Simulation summary

* clean TiN(100), reaction [C6H9]* + RuO4 → [C6H9]O2RuO2* at a full inhibitor layer of 1-hexyne (bound by BuCCH → C6H9* + ½ H2; 5.6 per nm²), 1.78 nm² surface unit cell: optB88-vdW//r2SCAN+rVV10 (remark: not checked against measurements; other bonds change too) reaction energy with the products still adsorbed, referenced to the separated reactants -5.36 eV
* aminated monoclinic HfO2(001), with 3.8 bridging NH2 and 3.8 bridging OH per nm², reaction N-H* + MoCl5 → N-MoCl4* + HCl, 1.06 nm² cell: r2SCAN+rVV10 (remark: not checked against measurements; other bonds change too; the slab has a lower form) reaction energy with the products still adsorbed, referenced to the separated reactants -2.40 eV, ΔE, separated reactants → separated products -1.80 eV, desorption energy E_des of the gas-phase product 0.60 eV
* clean (110) facet of W, Mo(C6H6)2 adsorbed on a full inhibitor layer of butanethiol (bound by BuSH → C4H9S* + ½ H2; 6.1 per nm²), 1.48 nm² surface unit cell: rev-vdW-DF2//r2SCAN+rVV10 (remark: not checked against measurements; a structure isn't fully relaxed) molecular ΔE_ads (negative for binding) -0.50 eV
* amorphous SiO₂ with 4.1×10¹⁴ OH/cm², bis(1-dimethylamino-2-propoxo)nickel adsorbed on a full inhibitor layer of (dimethylamino)trimethylsilane (bound by SiMe3(NMe2) + H* → SiC3H9* + C2H7N; 2.8 per nm²), less one molecule per cell,, 1.45 nm² surface unit cell: transition-state theory on HSE06-D3(BJ)//r2SCAN+rVV10 (remark: not checked against measurements; one patch of a glass that a learned potential made; the slab has a lower form; with estimated vibrations) activation energy of non-dissociative desorption at 250 °C (Arrhenius) 0.86 eV, log10(k_des/s⁻¹) for molecular desorption at 150 °C 8.8, log10(k_des/s⁻¹) for molecular desorption at 250 °C 10.8, log10(k_des/s⁻¹) for molecular desorption at 350 °C 12.1
* bare Pt(111), reaction MoCl5 → MoCl4* + Cl* at a full inhibitor layer of butanethiol (bound by BuSH → C4H9S* + ½ H2; 5.4 per nm²), 1.67 nm² cell: rev-vdW-DF2//r2SCAN+rVV10 (remark: not checked against measurements; an unconfirmed saddle; includes a rearrangement of the surface; the inhibitors move aside, over an unknown barrier) apparent activation energy relative to the separated reactants 1.40 eV, TS energy on the inhibited surface relative to that on the uninhibited surface, each at its best site 3.76 eV
* bare amorphous Al2O3, reaction HfCl4 → HfCl3* + Cl* at a full inhibitor layer of aniline (bound by aniline → C6H6N* + H*; 2.7 per nm²), less one molecule per cell,, 1.11 nm² cell: ωB97M-V//r2SCAN+rVV10 (remark: not checked against measurements; one patch of a glass that a learned potential made) apparent activation energy relative to the separated reactants -1.05 eV, reaction barrier from the adsorbed state 0.99 eV, TS energy on the inhibited surface relative to that on the uninhibited surface, each at its best site 1.66 eV, reaction energy with the products still adsorbed, referenced to the separated reactants -2.06 eV
* 4H-SiC(0001) with each outermost Si atom capped by a single OH, tetrakis(tert-butoxo)hafnium adsorbed, 1.80 nm² surface unit cell: r2SCAN+rVV10 (remark: on the hexagonally stacked one of this polytype's two terraces) nearest molecule-to-surface H-H distance 2.16 Å, net Bader charge of the adsorbed molecule 0.03 e
* Cu₂O(100) model of the Cu native oxide, with 5.6 bridging OH sites per nm², reaction O-[C6H11]* + HfCl4 → O-HfCl3* + [C6H11]Cl at a full inhibitor layer of 3-hexyne (bound by hexyne + H* → C6H11*; 2.8 per nm²), lateral cell area 1.43 nm², under 10 Pa of gas: transition-state theory on HSE06-D3(BJ)//r2SCAN+rVV10 (remark: not checked against measurements; a higher saddle may lie on the way; an unconfirmed saddle; other bonds change too; the separated products may be too high; with estimated vibrations) log10 of net reaction events per site per second at 150 °C, disregarding competing reactions -29.4, log10 of net reaction events per site per second at 250 °C, disregarding competing reactions -21.9, log10 of net reaction events per site per second at 350 °C, disregarding competing reactions -18.4